formula & system & theory & remark & result \\
\hline
a-InGaZnO$_4$ & Ga atom (bonded to 5 O at 1.89 to 2.04 Å), defect-free quenched configuration #6 & r²SCAN & such values missed their lab check; a learned potential made the glass & ⁷¹Ga quadrupole coupling constant (C_Q) 11.1 MHz; electric-field-gradient (EFG) asymmetry η 0.81 \\
dried a-SiO$_2$ slab with a free OH coverage of 1.4 nm⁻² and strained Si exposed at the surface & surface O atom (bonded to H and Si; donating an H bond to O; 0.8 Å below the adsorbate-free surface's top heavy atom) beside reacted tBuCOOH (split into C5H9O2 (on Si) and H (on O)), 0.69 nm⁻² coverage & r2SCAN on r2SCAN+rVV10 geometries & one small patch, and a learned potential made the glass; the surface is metastable, as it has a lower form; other products may be lower & net Bader charge of the oxygen atom in the ground state -1.49 e; q$_{Bader}$(O) with the core hole (hole charge included) -0.87 e \\